First-principles data

tetragonal AgIn2PSe2 [#119]
functional: r2SCAN+rVV10
net magnetization: 0.00 μB/atom